r2SCAN+rVV10 predicts that Mg8Hg3MoSbTe11 [P1, no. 1] has a formation energy of -0.58 eV/atom.
the study of adsorption in BEEF-vdW (on RPBE's structures) predicts that Ti2P3(0001) surface [R-3m, no. 166] (slab: large) has a spread of the adsorption energy of CO over BEEF-vdW's ensemble of 0.18 eV.
r2SCAN+rVV10 predicts that GeSi7 [P-43m, no. 215] has a volume of 20.3 Å³/atom.
r²SCAN predicts that Ta19Nb4Pb2 [P4/mmm, no. 123] has a shear modulus of 48 GPa and a Young's modulus of 132 GPa.
r2SCANh gives NaBiNiWO6 [P21, no. 4] a volume of 11.7 Å³/atom.
r²SCAN predicts that almandine (Fe3Al2Si3O12) has a density of 4.33 g/cm³, an energy above competing phases of 61 meV/atom and a cohesive energy of 6.02 eV/atom. In the lab, Fe3Al2Si3O12 (Ia-3d) shows a density of 4.32 g/cm³ (almandine garnet, from specific gravity).
r²SCAN predicts that Y2Ir6Be [Fm-3m, no. 225] has a bulk modulus of 212 GPa.
r²SCAN gives PbSnGe2Se4 [Pm] a shear modulus of 15 GPa and a Young's modulus of 37 GPa.
r²SCAN gives LuZrCo2Si2 [P21/m] a net magnetic moment of 0.01 μB/atom.
r2SCAN+rVV10 gives SrLa3Sb2 [P4/nmm, no. 129] a calculated band gap of 0.00 eV.
r2SCAN+U predicts that Mg8Ni15CrO24 [Cmm2, no. 35] has a density of 5.66 g/cm³ and an energy above competing phases of 41 meV/atom.
r²SCAN predicts that RbLuZr2O6 [R-3, no. 148] has a formation energy of -3.38 eV/atom.
r²SCAN predicts that CuAl3O6 [R3, no. 146] has a largest atomic moment of 0.98 μB, a magnetisation of 0.00 T and a lead of parallel spins over the best other order of -30 meV per magnetic atom.
HSE06+D3 predicts that Pb2TeI2 [R-3m, no. 166] has a volume of 37.2 Å³/atom.
r²SCAN predicts that Fe3As2 [C2/m, no. 12] has a volume of 13.8 Å³/atom.
r2SCAN+U gives NiVO3 [P-1, no. 2] a volume of 9.8 Å³/atom.
GGA-PBEsol predicts that Li2ZnTi3O8 [P213, no. 198] has a shear modulus of 63 GPa and a Young's modulus of 162 GPa.
r²SCAN gives Nb2InB3 [Cmcm, no. 63] a volume of 12.7 Å³/atom.
HSE06 predicts that Cu2ThTi2O7 [C2/m, no. 12] has a calculated least direct gap of 2.03 eV, a calculated band gap with spin-orbit coupling of 2.03 eV, a density of 6.29 g/cm³ and an energy above competing phases of 47 meV/atom.
HSE06 gives BaSr2Mg2Cu2P4 [P-3] a calculated least direct gap of 1.54 eV, a calculated band gap with spin-orbit coupling of 0.99 eV, a density of 4.08 g/cm³ and an energy above competing phases of 19 meV/atom.
r2SCAN+U predicts that Sr2PbO4-type Mn2GeO4 has a formation energy of -1.99 eV/atom.
r²SCAN predicts that a dilute Cu solute in Ti4N3 [Cmmm] has a heat of solution of Cu of 2.62 eV, a heat of solution of Cu at saturation of 2.65 eV, a change of volume by one atom of Cu of -0.4 Å³ and an excess of the heat at saturation over that from the element of 0.02 eV.
r2SCAN+rVV10 gives H_i in ScHfP2 [I41/amd, no. 141] a binding energy of one added H atom of -1.23 eV, a volume that one added H atom takes up of 3.4 Å³ and a change of the cell's net moment with one H atom added of 0.00 μB.
r²SCAN gives NbCuSi [Pnma, no. 62] a calculated band gap of 0.00 eV.